Calculations on GeSi13 in Cm (at 1 GPa) with GGA-PBEsol (remark: doubtful) yield an average electron effective mass of 0.26 m0. Calculations on AgSn2InTe4 in P2/m with PET-OMAD-S (machine-learned potential) yield a minimum optical phonon frequency ω_min at the Γ point (imaginary modes negative) of 30.50 cm^-1. With GGA-PBEsol, we obtain for SrSn3Ti4O12 in Amm2 (at 16 GPa) a calculated energy band gap of 0.62 eV. Calculations on Co2Ni7 in P-31m with PET-OMat-S (machine-learned potential) (remark: without LO-TO splitting) yield a highest Γ-point phonon frequency of 269 cm^-1.